DFT results

r2SCAN predicts that a Sn(Ti) center in In₅Ti₂ (space group P4/mbm) (1 of 8 replaced) has a ΔE_sub of 1.80 eV.

r2SCAN predicts that a Se(Ge) center in monoclinic indium germanate (1 of 8 replaced) (remark: doubtful) has a lattice constant a of 6.590 angstrom.

BEEF-vdW predicts that Te substituting for Se (site 3 of 4) in TaMo3S4Se4 (space group P1) (1 in 8) (remark: doubtful: it includes the strain energy of another functional's geometry) has a ΔE_sub of 0.60 eV.

r2SCAN+rVV10 gives LaNiCu11 (space group P-1) a near-Fermi-level density of states (DOS, window half-width ≈ 0.4 eV) of 0.355 states/eV per atom.

DD-PBE0 predicts that Cs₂GeF₂Cl₄ (space group I4/mmm) has a calculated maximum bandgap in the neighbourhood of the Fermi energy of 6.743 eV and a calculated ε(lowest unoccupied) − ε(highest occupied) of 6.743 eV.

PBEsol+D3(BJ) gives AuAgSb₂Te₂ (space group Cm) a near-Fermi-level density of states (DOS, window half-width ≈ 0.4 eV) of 0.333 states/eV per atom.

LDA predicts that O substituting for N in Mo3N2 (space group R-3m) (1 in 14) (remark: doubtful: it includes the strain energy of another functional's geometry) has a ΔE_sub of -0.58 eV.

HSE06 gives MoVSe2Te2 (space group P3m1) a near-Fermi-level density of states (DOS, window half-width ≈ 0.4 eV) of 0.092 states/eV per atom, a degree of spin polarisation around EF of 71.98 % and a maximum local spin moment of 1.310 Bohr magnetons.

PBEsol predicts that InAgCa₂ (space group Fm-3m) has a second-order elastic constant C44 of 33.78 GPa, a Hill-averaged Poisson ratio of 0.298, a polycrystalline P-wave velocity of 3.693 km/s, a transverse acoustic velocity vT in polycrystalline form of 1.980 km/s and a Debye temperature ΘD from the average sound velocity of 222.8 K.

MACE-MPA-0 (machine-learned potential) gives the (101) surface of Al₄InCo₅ (space group P4/mmm) (film thickness 11.1 Å) a surface energy σ of 2.27 J/m².

PBEsol predicts that AgIn12Bi6 (space group R-3) has a lattice constant a of 11.54 angstrom, a cell parameter along the c axis of 13.77 angstrom, a calculated density of 8.595 g/cm^3, an average nearest-neighbour interatomic distance of 3.073 angstrom and a smallest interatomic separation of 3.066 angstrom.

PBEsol gives Ag substituting for Au in Y3AuZn2 (space group P-3m1) (1 in 6) a ΔE_sub of 1.07 eV.